{"formula": "C11b-MoSi2 (103)[010] STGB with interstitial H", "case": "one solute per 0.99 nm² of boundary area", "xc": "RPBE", "remark": "not checked against measurements", "segregation energy at the most stable site, relative to an interstitial site in bulk MoSi2 (negative = favourable) [eV]": 0.03}